DFT results

When an In atom (bonded to 5 O and 1 H; to 5 O without the defect; 1.77 Å from the defect) at interstitial H (charge -1; as H on metal; nearest metals Zn at 1.6 Å, In at 1.8 Å, Ga at 2.5 Å, Zn at 3.0 Å and In at 3.2 Å) in amorphous phase of InGaZnO$_4$ (270 K/ps quench) is calculated with r2SCAN (remark: such values missed their lab check, which had only other elements; a learned potential made the glass; usually not the lowest form at this charge), the C_Q (e²qQ/h) of ¹¹⁵In is -249 MHz and the electric-field-gradient (EFG) asymmetry η is 0.64. When the dissociation of gaseous Co(OAc)$_2$ into Co(OAc) and OAc is calculated with r2SCAN-D4//ωB97X-D3(BJ) (remark: not checked against measurements), the bond dissociation energy at 0 K is 4.59 eV. We ran rev-vdW-DF2 on CCOH adsorbed on Ru(10-11) and found that its q$_{ads}$ (Bader) is -0.64 e, its adsorption-induced work function change at a coverage of one adsorbate per 0.93 nm² is -0.19 eV and its top harmonic vibrational frequency of the adsorbed species is 3578 cm^-1. When silicon nitride (Si$_3$N$_4$) (P6$_3$/m) (β-Si3N4-type structure, in tension along [10-10], other stresses relaxed) is calculated with r2SCAN, the lateral strain in the [0001] direction at 22.5% elongation is -0.9 %. When a C atom (in C10H14IrO4; bonded to 3 H and C; one of 4 alike) of the adsorbed product of the step Si-H* + Ir(acac)3 → Si-Ir(acac)2* + Hacac on dimerized Si(100) (2×1) with a monolayer of H, one on each dimer atom (coverage 0.85 per nm²) is calculated with PBEsol ΔSCF on r2SCAN+rVV10 geometries (remark: its lab check passed, but had no case like this; the product may have lower forms), the C 1s binding energy (referenced to the vacuum level of the adsorbate-free surface, calibrated to one measured line) is 290.01 eV. We ran r2SCAN on As on O's site in ZrO2 (Pca21) (on the 4a site with 3 Zr + 1 O neighbours at a mean 2.23 Å) and found that its Bader charge of the As atom in charge state +5 is 1.71 e, its Bader charge of the As atom in charge state +3 is 0.59 e, its Bader charge of the As atom in charge state +1 is -0.32 e, its Bader charge of the As atom in charge state 0 is -0.82 e and its Bader charge of the As atom in charge state -1 is -1.21 e. When a surface O atom (bonded to H and 2 Hf; level with the surface's top heavy atom; one of 4 alike) of hydroxylated m-HfO$_2$(001) slab with 7.6 bridge-bonded OH per nm² of surface is calculated with r2SCAN+rVV10, the O-H bond distance is 0.96 Å, the distance from O to its nearest bonded Hf neighbour is 2.13 Å and the max. O-Hf bond distance is 2.20 Å. When Mo(CO)6 adsorbed on the Mo(110) surface is calculated with rev-vdW-DF2, the ΔZPE of adsorption is -0.11 eV, the q$_{ads}$ (Bader) is -3.26 e, the adsorption-induced work function change at a coverage of one adsorbate per 1.75 nm² is 0.27 eV and the top harmonic vibrational frequency of the adsorbed species is 2017 cm^-1. When a C atom (bonded to 3 H and O; one of 4 alike) of intact adsorbed Hf(OMe)4 on (101) surface of α-cristobalite SiO$_2$ with a single-silanol density of 4.9 nm⁻² (coverage 0.61 per nm²) is calculated with r2SCAN on r2SCAN+rVV10 geometries, the ground-state partial charge on C from Bader analysis is 0.49 e, the Bader charge of C with the core hole (hole charge included) is -0.54 e, the Bader electrons gained by the adsorbate upon core-hole creation (overestimates the charge transfer) is 0.07 and the range of initial-state C 1s core-level shifts among like atoms (max − min) is 0.17 eV. We ran HSE06 on an interstitial palladium atom (Pd$_\text{i}$) in gallium(III) nitride (GaN) (with the pure elements as reservoirs) (remark: a lower state may be missing; a hybrid suits this metal reservoir poorly; not checked against measurements) and found that its formation energy (E$_F$ = E$_g$/2) is 6.02 eV, its stable charge state q at midgap E$_F$ is 0.00 e, its E$_{form}$ at the VBM (q = +2) is 4.12 eV, its E$_{form}$ at the VBM (q = +1) is 4.92 eV and its E$_{form}$ at the VBM (q = 0) is 6.02 eV. When an In atom (bonded to 6 O; 3.93 Å from the defect) at interstitial H (charge +1; as a hydroxyl; nearest metals Ga at 2.5 Å, Ga at 2.6 Å, Ga at 2.6 Å, In at 2.8 Å and In at 2.9 Å) in amorphous indium-gallium oxide (2:1 In:Ga) is calculated with r2SCAN (remark: such values missed their lab check, which had only other elements; a learned potential made the glass), the C_Q (e²qQ/h) of ¹¹⁵In is -219 MHz and the electric-field-gradient (EFG) asymmetry η is 0.28. We ran PBEsol on diffusion of tungsten-site indium via tungsten vacancies in tungsten (W) (path: the lowest for long-range travel) (remark: this method missed its lab check) and found that its lowest principal value of the elastic dipole difference, saddle point minus orientation-averaged ground state (positive = expansive) is -3.8 eV, its intermediate principal component of the activation elastic dipole, saddle point minus orientation-averaged ground state (positive if it expands the crystal) is 1.6 eV and its largest principal value of the saddle-point elastic dipole tensor relative to the orientationally averaged ground-state dipole tensor (positive for lattice expansion) is 6.4 eV. We ran PBEsol ΔSCF on r2SCAN+rVV10 geometries on a Cl atom (bonded to Mo, and to Ge of the surface) of intact adsorbed MoO2Cl2 on clean Ge(100)-p(2×2) with buckled dimers (coverage 0.78 per nm²) (remark: not checked against measurements) and found that its Cl 2p3/2 core-electron binding energy shift (ΔCEBE) relative to Cl bound to Mo in an isolated MoO$_2$Cl$_2$ molecule is -2.76 eV. When the reaction aniline → NHPh* + H* (by N-H scission) on amorphous Al2O3 with 7.2 OH per nm² (1.11 nm² cell) is calculated with ωB97M-V//r2SCAN+rVV10 (remark: r2SCAN+rVV10 missed its lab check on barriers; one patch of a glass that a learned potential made; other bonds change too; the slab has a lower form), the E$_{TS}$ − E$_{IS}$, with the adsorbed state as initial state (IS) is 1.47 eV and the transition-state energy referenced to the reactants at infinite separation is -0.07 eV. We ran r2SCAN with a full core hole on an O atom (neighbours Ga at 1.89 Å (which has 4 O), Ga at 2.08 Å (5 O), Zn at 2.09 Å (4 O), Zn at 2.12 Å (5 O)) in a-In–Ga–Zn–O with cation ratio In:Ga:Zn = 1:3:2 (defect-free, quenched sample 3, 1 eV broadening, energy scale calibrated to ZnO's measured peak) (remark: not checked against measurements; a learned potential made the glass) and found that its X-ray absorption cross-section σ at O K-edge peak 1 of 3 is 1.19 Mb, its O K-edge XANES peak height (absolute cross section, 2nd of 3 peaks) is 1.06 Mb and its maximum cross-section of the 3rd of 3 peaks in the O K-edge absorption spectrum is 0.63 Mb. When an N atom (in C4H10N; bonded to 2 C, and to Si and Ti of the surface) of reacted Ta(NtBu)(NEt2)3 (split into C12H29N3Ta (on Si and Ti) and C4H10N (on Si and Ti)) on clean C54-TiSi$_2$(001) slab (coverage 0.64 per nm²) is calculated with r2SCAN ΔSCF on r2SCAN+rVV10 geometries (remark: its lab check passed, but had no case like this; the thin slab distorts; the surface is metastable, as it has a lower form; other products may be lower), the N 1s binding energy (referenced to the Fermi level, calibrated to one measured line) is 398.62 eV. We ran LAK on r2SCAN geometries on an O atom (bonded to 2 In and 2 Zn; 3.53 Å from the defect) at an O vacancy (charge 0; the missing O was bonded to 3 In and 1 Ga; nearest metals Ga at 1.6 Å, In at 1.9 Å, In at 2.4 Å, In at 2.4 Å and Ga at 3.5 Å) in amorphous In-Ga-Zn oxide (In:Ga:Zn = 2:1:2) (remark: such values missed their lab check; a learned potential made the glass) and found that its C_Q(¹⁷O) is 2.09 MHz. We ran PBE0-D3(BJ)//ωB97X-D3(BJ) on the gas-phase dissociation LaH(NHMe)2 → La(NHMe)2 + H (remark: not checked against measurements) and found that its bond dissociation energy at 0 K is 2.76 eV. When gaseous MoO2Cl2(py)⁻ (doublet, anion of: dichlorodioxo(pyridine)molybdenum) is calculated with ωB97X-D3(BJ), the maximum Cl-Mo-N angle is 175 degrees, the smallest chlorine–molybdenum–oxygen angle is 98 degrees, the maximum Cl-Mo-O angle is 117 degrees, the angle N-Mo-O is 84 degrees and the θ_O-Mo-O is 123 degrees. When an O atom (bonded to 2 Ga and 1 Zn at 1.83 to 1.99 Å) (the higher in coupling of 2 such) in amorphous Ga-Zn oxide (Ga:Zn = 2:1) (defect-free, quenched sample 1) is calculated with HSE06 on r2SCAN geometries (remark: such values missed their lab check; a learned potential made the glass; the sign means little, as η is near 1), the C_Q(¹⁷O) is 4.65 MHz. When (111)-oriented polar orthorhombic Hf$_{0.5}$Zr$_{0.5}$O$_2$ (space group Pca2_1) between short-circuited (0001)-oriented ruthenium electrodes (6 cation planes thick, ordered alloy, hcp Ru strained to fit the film, abrupt single-domain model, polarization counted from cubic fluorite, with 1/2 O removed and 1/2 N added for each outermost cation at its top interface, polarized toward the top interface) is calculated with r2SCAN+rVV10 (remark: not checked against measurements), the Δ(E$_{CBM}$ − E$_F$) at the top interface relative to the stoichiometric termination is -0.40 eV. We ran RPBE//r2SCAN+rVV10 on the etch step ClF3(g) → ClF2 (near the surface, with no covalent bond to it) + F (on 1 C), where the ClF2 is held as an anion (ClF3 breaking its Cl-F bond) on free sheet of graphene (1.30 nm² cell) (remark: not checked against measurements) and found that its reaction energy ΔE$_r$ from the isolated reactants to the product is -0.09 eV. When the reaction AlH* → Al* + H* on Rh(111) is calculated with RPBE//rev-vdW-DF2 (remark: this method puts whole depositions too far uphill), the reaction energy with each species adsorbed separately is -0.01 eV. When a Ti atom (bonded to 6 N at 1.88 to 2.41 Å; bonded to the added N; 0.3 Å outside the electrode's outer plane against the amorphous HfO2) at interstitial N (2.1 Å into the amorphous HfO2 from the electrode's outer plane) in a stack of a-HfO$_2$/a-SiO$_2$ MIM structure (TiN(001) electrodes, added O dose of 1.7 × 10¹⁴ atoms/cm²) is calculated with LAK ΔSCF on r2SCAN geometries (remark: atoms' shifts narrowly missed their lab check; one small model of the interface; includes a wider rearrangement of the stack), the XPS binding-energy shift of Ti 2p from the same atom's defect-free value is 0.74 eV. We ran ωB97M-V//ωB97X-D3(BJ) on gaseous GaH(PH3) (name: hydrido(phosphine)gallium) and found that its ΔE for cation relaxation from the neutral equilibrium structure is -0.49 eV and its E(anion, optimized) − E(anion, neutral geometry) is -0.04 eV. We ran rev-vdW-DF2 on the surface dissociation step CH$_3$CH(CH$_3$)NCH$_2$* + * → CH$_3$CH(CH$_3$)NCH* + H* on Ni/Si-terminated NiSi(111) (remark: this method missed its lab check) and found that its energy barrier for the surface reaction from the adsorbed initial state is 0.80 eV and its transition-state energy referenced to the vapour-phase reactant is -1.70 eV. We ran ωB97M-V//ωB97X-D3(BJ) on gaseous LaH(OMe) (name: hydrido(methoxo)lanthanum) (remark: not checked against measurements) and found that its adiabatic electron affinity E$_{ea}$ is 0.66 eV. When acetone adsorbed on bare anatase TiO2(101) (coverage 0.86 per nm², intact) is calculated with RPBE-D3//r2SCAN+rVV10, the electronic adsorption energy ΔE$_{ads}$, exothermic negative is -0.86 eV. When a free-standing (011) film of 8 cation layers cut from polar orthorhombic (Pca21) Hf0.5Zr0.5O2 (polar axis c, Hf and Zr in alternate planes, with 1 × (O²⁻ added on the positive face and O²⁻ taken off on the negative face) per 37 Å² cell) is calculated with r2SCAN+rVV10 (remark: not checked against measurements; it may have no barrier to the lower form; only metastable), the effective coordination number in cation layer 7, counted from the positively polarized surface is 6.3 and the effective coordination number in cation layer 8, counted from the positively polarized surface is 4.8. We ran ωB97M-V/SMD//B3LYP-D4 on the second transition structure along the aqueous reaction pathway for water-induced In–P scission in InP modeled as an In(OH)$_2$(H$_2$O)-PH$_2$ cluster (1 further explicit water, in pure water, hydrolysis; at this point: In-P breaks) and found that its bond order (Wiberg) of the In–P linkage to the departing fragment is 0.09, its net atomic charge of the indium centre from intrinsic atomic orbitals is 1.61 e and its partial charge on the leaving phosphorus from intrinsic atomic orbital analysis is 0.07 e. We ran r2SCAN+rVV10 on one Ar atom in hydrogenated amorphous silicon carbide (a-SiC:H, 42 at.% H, Si$_{40}$C$_{44}$H$_{60}$ cell) (at one cell's bottleneck, centred 1.6 Å from the nearest atom of the undisturbed glass, closest contact Ar to H 2.02 Å) (remark: the glass is a bond-switching model) and found that its hop distance over the barrier is 4.8 Å, its largest net atomic displacement in the glass network on barrier crossing is 0.5 Å, its E$_{TS}$ − E(shallower site) for that single hop at coarser settings is 0.54 eV and its activation energy for that single hop out of the deeper well (coarser computational settings) is 0.91 eV. When the electron-attachment-induced fragmentation of vapor-phase RuOBr$_3$ into RuBr$_3$⁻ and neutral O is calculated with ωB97M-V//ωB97X-D3(BJ) (remark: not checked against measurements; unsure, as CCSD(T) disagrees), the thermodynamic threshold energy at 0 K is 0.03 eV.